Computed values

## a-Ga2O3 containing one V_O, 180-atom cell, configuration 1, Fermi energy at the conduction band edge, ½O2 reference
r²SCAN results
remark: a learned potential made the glass; not checked against measurements
formation energy at the most stable site (charge +2): 3.42 eV
formation energy at the most stable site (charge 0): 3.23 eV